Calculated properties

Crystal & Symmetry & System & Theory & Remark & Result \\
\hline
Sc3PtAu2In3 & P31m & Mg substituting for In, 1 in 9 & PBEsol & - & energy of substitution 0.4 eV \\
CaCu$_{3}$Ge$_{2}$O$_{12}$Si$_{2}$ & C2/m, #12 & - & PBEsol & - & Hill shear modulus 146.7 GPa; Young's modulus (Voigt–Reuss–Hill average) 365.2 GPa; ω$_{max}$(Γ) of the simulation cell 738.3 cm^-1; largest atomic spin magnetic moment 0.619 μB; enthalpy of mixing ΔH$_{mix}$ from the Im$\bar{3}$ end members CaCu$_{3}$Ge$_{4}$O$_{12}$ and CaCu$_{3}$Si$_{4}$O$_{12}$ 8.129 meV/atom; Hill-averaged Poisson ratio 0.245 \\
Ag$_{2}$AsS$_{3}$ & Imm2, #44 & - & r²SCAN & - & ΔH$_{f}$ -0.1 eV per atom \\
MnCoPt2Ni2 & P2/m & (001) surface, 12.7 Å film & PBEsol & - & specific surface energy 1.6 J m-2 \\
AsRhSc & P$\bar{6}$2m, #189 & (10$\bar{1}$0)-oriented surface, t$_{film}$ = 5.7 Å & HSE06 & doubtful: it includes the strain energy of another functional's geometry & specific surface energy 1.7 J m-2 \\
NbS$_{8}$V$_{2}$W & Pmm2, #25 & neutral S vacancy ($\mathrm{Vac_{S}}$) (next to 2 Nb and 1 V), calculated in a cell of 24 atoms & PBEsol+DMFT & - & largest paramagnetic-state d-shell local moment at long times 0.390 μB; instantaneous d-shell moment (maximum over sites) 1.846 μB \\
CaLaAsSe & R3m & (11-20) surface, 6.4 Å film & PBEsol & - & E$_{vac}$ − E$_{CBM}$ 3.2 eV \\
CuDySb$_{2}$ & P4/nmm, #129 & - & WC & - & D(E) averaged from about 0.2 eV below to about 0.2 eV above E$_{F}$ 4.165 states/eV per atom; spin polarisation near the Fermi level -93.07 %; largest atomic spin magnetic moment 4.690 μB \\